Simulation summary

| crystal | symmetry | system | functional | remark | result |
|---|---|---|---|---|---|
| wurtzite GaN | P6_3mc | gallium vacancy defect paired with a hydrogen interstitial, most stable geometry for each charge state | HSE06 | not checked against measurements | lowest principal value of the elastic dipole (positive if it expands the crystal) (charge -1, Fermi level at the valence band top) 1.2 eV; middle principal value of the elastic dipole (positive if it expands the crystal) (charge -1, Fermi level at the valence band top) 2.1 eV; highest principal value of the elastic dipole (positive if it expands the crystal) (charge -1, Fermi level at the valence band top) 5.5 eV |
| isolated slab with 6 metal-atom layers built from bulk ferroelectric Pca21 Hf0.5Zr0.5O2 in the (001) orientation | - | [001] polar axis, alternating Hf/Zr cation planes, OH⁻ adsorption on the positive face and H⁺ adsorption on the negative face, 3 of each per 53 Å² (1×2) cell | r2SCAN+rVV10 | not checked against measurements; sensitive to the arrangement of H; the k-mesh can miss a band edge | electron affinity (from the bulk band edge, polarization's positive face) 2.79 eV; electron affinity (from the bulk band edge, polarization's negative face) 2.13 eV |
| free pair of neutral iron and copper atoms | - | state: lowest found, energy reference: free atoms | scalar-relativistic r2SCAN | not checked against measurements | interaction energy (0.6 Å apart) 615.4 eV; interaction energy (0.7 Å apart) 346.3 eV; interaction energy (0.8 Å apart) 206.0 eV; interaction energy (0.9 Å apart) 125.3 eV; interaction energy (1 Å apart) 76.07 eV; interaction energy (1.1 Å apart) 46.31 eV |
| molybdenum phosphide MoP | P-6m2 | free-standing (0001) nanofilm (thickness 0.8 nm), 5 atomic layers thick, Mo-terminated top and bottom, top side covered with 5.5 ordered N adatoms per nm², current in the [1-100] direction at 300 K | PBEsol + non-self-consistent spin-orbit coupling on rescaled r2SCAN geometries | not checked against measurements; for the clean film: functionals differ widely on its moments | ratio to the clean film's ballistic conductance (along the same crystal direction) 0.475 |
| polar orthorhombic (Pca21) Hf0.5Zr0.5O2 with Nb on 12.5% of the cation sites and compensating vacancies on 3.12% of the cation sites | - | stress-free, one quasi-random Zr14Hf13Nb4O64 cell, uniform polarization reversal with oxygen crossing the cation planes, through Pbcm | r2SCAN+rVV10 | not checked against measurements | switching barrier 146.8 meV per formula unit; energy of the reversed state relative to the start, with the dopants left in place 1.9 meV per formula unit; spontaneous polarization (half the charge switched along c) 67.1 μC/cm² |
| Ir | Fm-3m | interstitial Ir at the 1/2⟨110⟩ edge dislocation, Burgers vector 1/2⟨110⟩, line along ⟨112⟩, glide plane (111), one defect per 9.4 Å of line | PBEsol | the same calculation in r2SCAN missed its lab check in other metals; may not be converged with the cell's size | binding energy to the dislocation (positive if they attract) 8.12 eV |
| reaction Ti(NH3)CpCl2* → Ti(NH2)CpCl2* + H* on N/Ti-terminated TiN(100) | - | - | optB88-vdW//rev-vdW-DF2 | this method puts whole depositions too far uphill | reaction energy (each species adsorbed separately) -0.65 eV |
| amorphous multicomponent oxide with In, Ga and Zn cations in a mole ratio of 2:3:1 | - | In atom (bonded to 5 O; 3.51 Å from the defect) at interstitial H (charge +1; as a hydroxyl; nearest metals Ga at 2.4 Å, Zn at 2.8 Å, In at 2.8 Å, In at 3.4 Å and In at 3.5 Å) | LAK on r2SCAN geometries | such values missed their lab check, which had only other elements; a learned potential made the glass | quadrupole coupling C_Q of ¹¹⁵In -152 MHz |
| freestanding (100)-oriented nonpolar Pbcn HfO2 thin film with a thickness of 2 cation layers | - | clean slab, indexed to a 4.9 × 5.7 × 5.2 Å bulk cell | HSE06 on r2SCAN+rVV10 geometries | not checked against measurements; the film left that phase as it relaxed, and what it became depends on the search; the k-mesh can miss a band edge | ionisation energy (mean of both faces) 7.30 eV; electron affinity (mean of both faces) 1.80 eV; calculated band gap (counting any surface states) 5.5 eV |
| free pair of neutral bromine and mercury atoms | - | most stable electronic state found within the spin-unrestricted approach | scalar-relativistic r2SCAN | - | expectation value of S² (1.4 Å apart) 0.75; expectation value of S² (1.5 Å apart) 0.75; expectation value of S² (1.6 Å apart) 0.76; expectation value of S² (1.8 Å apart) 0.76; expectation value of S² (2 Å apart) 0.76; expectation value of S² (2.2 Å apart) 0.76 |
| clean stepped Si(001)-2×1 with rebonded SB steps | - | reaction SiH2(g) → SiH2* (addition to dangling bonds; the Si atom bridges the two sites) at two neighbouring rebonded atoms at a step's foot (bare Si and bare Si), surface supercell of 4.73 nm² | RPBE//r2SCAN+rVV10 | not checked against measurements; a structure isn't fully relaxed; its electronic state is in doubt; the steps were kept buckled, though a level form with spins is lower in some methods | reaction energy (from the separated reactants to the product) -3.26 eV |
| Ba-substituted perovskite SrTiO3 (1 Ba on Sr sites per 4 formula units) | - | (110)-oriented Pm film, misfit strain um = +2%, pseudocubic lattice vectors ordered a ≤ b | r2SCAN+rVV10 | not checked against measurements; for one orientation of the dopants; the cell is polar, so this may be a frozen ferroelectric's response; omits the quantum motion that keeps real SrTiO3 non-polar; includes local shifts around the defects | ionic polarization from formal charges 24.1 μC/cm² |
| gaseous AlCl(OH) | - | name: chloro(hydroxo)aluminium | CCSD(T)//ωB97X-D3(BJ) | not checked against measurements | vertical ionization energy 8.49 eV; adiabatic ionization energy 7.55 eV; vertical electron affinity 1.51 eV; adiabatic electron affinity 1.97 eV; anion vertical detachment energy 2.55 eV |
| the reaction CH2C(C)C(CH2)O* → CH2CO* + CH2CC* on Ru(10-11) | - | - | RPBE//rev-vdW-DF2 | - | activation barrier from the adsorbed reactant 0.49 eV |
| an adlayer of atomic C on Al/Rh-terminated RhAl(110) | - | 1.01 nm² cell | RPBE//rev-vdW-DF2 | not checked against measurements; the surface itself rearranges; at best metastable in rev-vdW-DF2 | mean formation energy per adsorbate (7.9 per nm², against CH4(g) and H2(g)) 3.65 eV; mean formation energy per adsorbate (10.9 per nm², against CH4(g) and H2(g)) 3.86 eV; mean formation energy per adsorbate (11.9 per nm², against CH4(g) and H2(g)) 3.95 eV |
| CH3CH2CH2C on Rh(111) | - | - | r2SCAN+rVV10//rev-vdW-DF2 | the same calculation in rev-vdW-DF2 missed its lab check; the slab's lower magnetic state isn't used | formation energy (against CH4(g) and H2(g)) 2.11 eV |
| rutile TiO2–SnO2 with (101) superlattice ordering | - | (m, n) = (2, 1) cation layers, stress σ = 0, space group P21/c | r2SCAN+rVV10 | not checked against measurements; the rutile cell can't hold a distortion that may lower it | effective coordination number of Sn 6; largest displacement of Sn from its ideal site 0.00 Å; largest displacement of O from its ideal site 0.10 Å |
| H-terminated 4H-SiC(0001) (one H per surface Si atom) | - | etch step (*C)3SiH + HCl(g) → (*C)3SiCl + H2(g) (HCl replacing H), in-plane cell area of 0.98 nm² | HSE06-D3(BJ)//r2SCAN+rVV10 | not checked against measurements; on the hexagonally stacked one of this polytype's two terraces | adsorption energy before reaction (negative if bound) -0.17 eV; reaction energy (from the separated reactants to the separated products) -0.96 eV; reaction energy (from the separated reactants to the adsorbed products, before desorption) -1.01 eV; desorption energy of the gaseous product 0.05 eV |
| ZrO2, tetragonal, S.G. P42/nmc, 6.25% of cation sites occupied by Ti | - | epitaxially strained to the (001) plane of the polar phase at -3% biaxial strain, in its own lowest-energy orientation, single Zr30Ti2O64 SQS | HSE06 on r2SCAN+rVV10 geometries | not checked against measurements | calculated band gap (counting any defect levels) 5.2 eV |
| rock-salt MgO with 2 Sr for Mg in 16 formula units | - | one quasi-random cell, stress-free, space group Fmmm, pseudocubic axes a ≤ b ≤ c | LDA | not checked against measurements | lattice constant a 4.309 Å; lattice constant b 4.309 Å; lattice constant c 4.315 Å; volume per formula unit 20.03 Å³; largest deviation of a cell angle from 90° 0.5 degrees |
| H_i defect in amorphous In-Zn oxide, cation ratio In:Zn = 1:3 | - | - | HSE06 | a learned potential made the glass; not checked against measurements; some of its traps are shallow in r2SCAN, and may ionise in a larger cell | standard deviation over sites of the energy as a hydroxyl beside two trapped electrons less that as a hydride (charge -1) 0.45 eV |
| Si–N bond cleavage by OH⁻ at SiF2-NH in the SiF2NH(SiH2NH)2 ring (silicon nitride cluster model) in aqueous solution | - | associative pathway, 3 additional explicit waters, etchant concentration 1 mol/L | LC-ωPBE-D3(BJ)/SMD//B3LYP-D4 | this method missed its lab check; ωB97M-V's Si-N barriers are far below those from measured etch rates | Gibbs energy barrier at 25 °C (largest rise from the reactants or any minimum reached first) 62.1 kJ/mol; log10 of the Eyring rate per bond in s⁻¹ (25 °C, 1 mol/L of etchant) 1.9 |
| bare β-Mo2N(001) | - | surface Mo atom (bonded to 3 N; 0.3 Å below the surface's top heavy atom; one of 8 alike) | RPBE ΔSCF on r2SCAN+rVV10 geometries | its lab check passed, but had no case like this; its calibration, in a metal, may not carry over | core-level Mo 3d5/2 binding energy (from the Fermi level, calibrated to one measured line) 228.18 eV |
| amorphous In-Ga-Zn oxide (In:Ga:Zn = 5:1:3) | - | In atom (bonded to 6 O at 2.15 to 2.28 Å), defect-free, quenched sample 3 | r2SCAN | such values missed their lab check, which had only other elements; a learned potential made the glass; the sign means little, as η is near 1 | quadrupole coupling C_Q of ¹¹⁵In -59 MHz; field-gradient asymmetry η 0.95 |
| the gas-phase dissociative ionization e⁻ + Si(nPr)F3 → SiF3 + nPr⁺ (rearranged) + 2 e⁻ | - | - | PBE0-D3(BJ)//ωB97X-D3(BJ) | not checked against measurements | thermochemical threshold energy at 0 K 11.24 eV |
| amorphous multicomponent oxide with In, Ga and Zn cations in a mole ratio of 3:1:1 | - | O atom (bonded to 1 In, 1 Ga and 1 Zn; 2.44 Å from the defect) at interstitial H (charge -1; as H on metal; nearest metals Ga at 1.7 Å, In at 1.8 Å, Zn at 2.7 Å, In at 3.2 Å and In at 3.3 Å) | HSE06 on r2SCAN geometries | such values missed their lab check; a learned potential made the glass; usually not the lowest form at this charge | quadrupole coupling C_Q of ¹⁷O 3.75 MHz |
| copper arsenide Cu2As | P4/nmm | DFT-r2SCAN optimised crystal structure | HSE06 + Boltzmann transport with a constant mean free path | not checked against measurements | transverse orbital magnetoresistance Δρ/ρ (averaged over three axes, with field times mean free path at 100 T nm) 1.1 %; transverse orbital magnetoresistance Δρ/ρ (averaged over three axes, with field times mean free path at 1000 T nm) 31 %; longitudinal orbital magnetoresistance Δρ/ρ (averaged over three axes, with field times mean free path at 100 T nm) 0.46 %; longitudinal orbital magnetoresistance Δρ/ρ (averaged over three axes, with field times mean free path at 1000 T nm) 13 % |
| non-crystalline Al2O3 carrying 7.2 fluorine atoms per nm² of surface | - | C atom (bonded to 3 H and Ga, and to Al of the surface) of intact adsorbed GaMe3, θ = 0.90 nm⁻² | PBEsol ΔSCF on r2SCAN+rVV10 geometries | its lab check passed, but had no case like this; one small patch, and a learned potential made the glass; the surface is metastable, as it has a lower form; at best metastable, as a reacted form is lower; a bond of the surface opens | core-level C 1s binding energy (from the vacuum level of the adsorbate-free surface, calibrated to one measured line) 290.74 eV |
| Si2ON2 | Cmc21 | Y on Si's site, with the pure elements as reservoirs | r2SCAN with HSE06 band edges | not converged with the cell's size; not checked against measurements | formation energy with Fermi level in mid gap 1.25 eV; most stable charge with Fermi level in mid gap -1 e |
| reaction SiH2Cl2* → SiH2Cl* + Cl* on Ni/Si-terminated NiSi(111) precovered with 1.9 acac per nm² | - | 1.54 nm² cell, acac: acetylacetonate | rev-vdW-DF2 | this method missed its lab check on clean surfaces' barriers | activation barrier from the adsorbed reactant 0.12 eV; reverse activation barrier from the separately adsorbed products 1.13 eV; energy of the transition state relative to the gas-phase reactant -0.39 eV |
| N-doped 2H-MoSe2 (P63/mmc) with 2.08% of Se sites substituted (6.7×10²⁰ cm⁻³) | - | bulk layered crystal, periodic array of neutral dopants, at the undoped r2SCAN+rVV10 lattice, site symmetry 3m | r2SCAN+rVV10 | not checked against measurements | mean nearest-neighbor distance of N 2.000 Å; displacement of N from the lattice site 0.76 Å; magnetic moment per dopant 0.64 μB; mean nearest-neighbor distance of the replaced atom in the undoped host 2.530 Å |
| Zr in place of Nb at the 180° domain wall on (11-20) in R3c LiNbO3 | - | the Y wall, charge -1, defect at (0.5, 0.5, 0.5) of the non-polar parent's rhombohedral cell, one defect per 82 Å² of wall | r2SCAN on r2SCAN+rVV10 geometries | not checked against measurements; uncorrected for its images' field, which can attract the wall | barrier for the wall to step through the defect (easier direction) 0.119 eV; barrier for the wall to step through the defect (harder direction) 0.120 eV; highest overall climb for the wall to pass the defect (easier direction) 0.319 eV; highest overall climb for the wall to pass the defect (harder direction) 0.320 eV |